Calculated properties

gaseous SnH(NMe2)2 (name: bis(dimethylamido)hydridotin) was studied in binary-encounter-Bethe (BEB) theory on G0W0 levels//ωB97X-D3(BJ) (remark: not checked against measurements), where its position of the maximum in the electron ionisation cross-section equals 68 eV. gaseous AlOCl2 (name: dichlorooxoaluminium) was studied in binary-encounter-Bethe (BEB) theory on G0W0 levels//ωB97X-D3(BJ) (remark: not checked against measurements), where its position of the maximum in the electron ionisation cross-section equals 74 eV. Within binary-encounter-Bethe (BEB) theory on G0W0 levels//ωB97X-D3(BJ), gaseous Et2O (name: diethyl ether) (remark: not checked against measurements) is found to have a position of the maximum in the electron ionisation cross-section of 78 eV. gaseous SiCl3(OPh) (name: trichloro(phenoxy)silane) was studied in binary-encounter-Bethe (BEB) theory on G0W0 levels//ωB97X-D3(BJ) (remark: not checked against measurements), where its position of the maximum in the electron ionisation cross-section equals 73 eV. Within binary-encounter-Bethe (BEB) theory on Hartree-Fock orbitals with an ωB97M-V threshold, gaseous SeMe(NHtBu) (name: (tert-butylamido)(methyl)selenium) (remark: not checked against measurements) is found to have a position of the maximum in the electron ionisation cross-section of 72 eV. gaseous Ga(AsH3) (name: (arsine)gallium) was studied in binary-encounter-Bethe (BEB) theory on G0W0 levels//ωB97X-D3(BJ) (remark: not checked against measurements), where its position of the maximum in the electron ionisation cross-section equals 52 eV. gaseous AlCl(OH2) (name: aquachloroaluminium) was studied in binary-encounter-Bethe (BEB) theory on G0W0 levels//ωB97X-D3(BJ) (remark: not checked against measurements), where its position of the maximum in the electron ionisation cross-section equals 62 eV. Within binary-encounter-Bethe (BEB) theory on G0W0 levels//ωB97X-D3(BJ), gaseous Ga(NMe2) (name: (dimethylamido)gallium) (remark: not checked against measurements) is found to have a position of the maximum in the electron ionisation cross-section of 72 eV. gaseous TeH(OMe) (name: hydrido(methoxo)tellurium) was studied in binary-encounter-Bethe (BEB) theory on G0W0 levels//ωB97X-D3(BJ) (remark: not checked against measurements), where its position of the maximum in the electron ionisation cross-section equals 66 eV. Within binary-encounter-Bethe (BEB) theory on G0W0 levels//ωB97X-D3(BJ), gaseous Sn(GeH3)Cl3 (name: trichloro(germyl)tin) (remark: not checked against measurements) is found to have a position of the maximum in the electron ionisation cross-section of 64 eV. gaseous AsH2I (name: iodoarsine) was studied in binary-encounter-Bethe (BEB) theory on G0W0 levels//ωB97X-D3(BJ) (remark: not checked against measurements), where its position of the maximum in the electron ionisation cross-section equals 54 eV. gaseous BMe2(dmp) (name: (3-dimethylaminopropyl)dimethylborane) was studied in binary-encounter-Bethe (BEB) theory on Hartree-Fock orbitals with an ωB97M-V threshold (remark: not checked against measurements), where its position of the maximum in the electron ionisation cross-section equals 75 eV. Within binary-encounter-Bethe (BEB) theory on Hartree-Fock orbitals with an ωB97M-V threshold, gaseous Sb(tBu)Cl2 (name: (tert-butyl)dichloroantimony) (remark: not checked against measurements) is found to have a position of the maximum in the electron ionisation cross-section of 70 eV. Within binary-encounter-Bethe (BEB) theory on G0W0 levels//ωB97X-D3(BJ), gaseous C2H4 (name: ethylene) (remark: not checked against measurements) is found to have a position of the maximum in the electron ionisation cross-section of 72 eV.